Relaxed structures from a DFT study of the gas-phase oxidative addition MoHCp(CO)2 + SiH2Cl2 → MoH(SiH2Cl)CpCl(CO)2

They can include metastable forms and fragments. Learned potentials proposed many of the starting structures.

A free molecule (7 C, 2 Cl, 8 H, 1 Mo, 2 O and 1 Si atoms, singlet), relaxed in ωB97X-D3(BJ):
21
pbc="F F F"
Mo -0.381 0.363 -0.261
C 1.191 -0.505 -1.636
H 0.982 -0.779 -2.67
C 1.715 0.75 -1.187
H 1.935 1.617 -1.807
C 1.906 0.656 0.213
H 2.235 1.467 0.861
C 1.506 -0.637 0.657
H 1.582 -1.025 1.67
C 1.072 -1.362 -0.491
H 0.741 -2.4 -0.488
C -1.593 -1.011 -1.052
O -2.299 -1.802 -1.476
C -1.276 1.665 -1.539
O -1.719 2.401 -2.284
Cl -0.594 2.311 1.237
H -1.961 0.21 0.413
Si -1.155 -0.153 2.058
H -2.419 0.382 2.602
H -0.066 0.097 3.027
Cl -1.403 -2.244 2.153

The reactants' complex (7 C, 2 Cl, 8 H, 1 Mo, 2 O and 1 Si atoms, singlet), relaxed in ωB97X-D3(BJ):
21
pbc="F F F"
Mo -0.355 -0.103 0.425
C 1.813 0.673 0.084
H 2.075 1.72 0.233
C 1.901 -0.366 1.051
H 2.232 -0.252 2.084
C 1.475 -1.577 0.444
H 1.426 -2.551 0.929
C 1.121 -1.296 -0.908
H 0.771 -2.016 -1.647
C 1.335 0.098 -1.135
H 1.217 0.618 -2.084
C -1.584 -1.538 1.019
O -2.285 -2.387 1.336
C -0.822 0.628 2.206
O -1.065 1.072 3.234
H -1.768 -0.394 -0.523
Cl -0.476 3.002 -1.695
Si -1.516 1.24 -1.282
H -2.914 1.67 -1.103
H -1.083 1.462 0.477
Cl -1.498 0.298 -3.144
